formula; symmetry; system; theory; remark; result
NdBN2; R-3c; -; TASK; 4f levels left out; theoretical Eg^dir − Eg (TASK) 0.04 eV
ZnBe3Te4; I-42m; interstitial H atom; r2SCAN+rVV10, against HSE06's band edges; -; "donor CTL below the CB minimum 1.94 eV; acceptor ionization energy ΔEA from the valence band edge 0.78 eV; depth of the deepest CTL from the closest band edge 0.78 eV; ΔE_form(H_i, q = +1) at the VBM 1.47 eV"
W2NiRhB2; Pmn21; -; r²SCAN; -; V/N 11 Å^3/atom
Li2Fe3Ir8Al3; Pm-3m; (210) surface; r²SCAN; -; surface energy per unit area 2.7 J/m^2